## ordered K0.5Li0.5I (P4/mmm)
GGA-PBE results
remark: doubtful: the cell and its end members may not have kept one structure
energy of mixing from KI and LiI in the Fm-3m structure: 104.3 meV/atom